Computed values

## a-SiYON (36.2 at.% Si, 4 at.% Y, 22.1 at.% O and 37.6 at.% N)
r2SCAN+rVV10 results
remark: a learned potential made the glass
⟨Z*⟩ of N: -2.33 e
⟨Z*⟩ of O: -1.97 e
⟨Z*⟩ of Si: 3.22 e
⟨Z*⟩ of Y: 3.66 e

## amorphous hafnium tantalum aluminum oxide (Hf$_{0.59}$Ta$_{0.22}$Al$_{0.19}$O$_{2.015}$)
r2SCAN+rVV10 results
remark: a learned potential made the glass
⟨Z*⟩ of Al: 3.05 e
⟨Z*⟩ of Hf: 5.02 e
⟨Z*⟩ of O: -2.39 e
⟨Z*⟩ of Ta: 5.81 e